Q: What does DFT-r2SCAN give for the Ca-Pt-Ga compound CaPtGa$_{2}$ (space group Cmcm, no. 63)?
A: The wavelength of the reflectance dip is 480 nm and the reflectivity at the dip is 49 %.